Computed values

Compound & System & Theory & Remark & ¹⁷O quadrupolar coupling constant C_Q [MHz] & Asymmetry η_Q of the quadrupole coupling tensor \\
\hline
low-density non-crystalline InGaZnO4 (mass density 5.24 g/cm³) & O atom (bonded to 2 In and 1 Ga at 1.81 to 2.20 Å), quenched, defect-free, sample ID 5 & r2SCAN & such values missed their lab check; a learned potential made the glass & 5.60 & 0.55 \\